Computed values

compound & space group & case & theory & result \\
\hline
PbAsO2I & Cmcm, No. 63 & - & r2SCAN meta-GGA & volume per atom 21 Å³ per atom \\
InTaSe4 & P2/c, No. 13 & uniaxially strained by -1% along [100] & rev-vdW-DF2 & density of electronic states g(E) within roughly 0.4 eV on either side of the Fermi level 0.221 states/eV per atom \\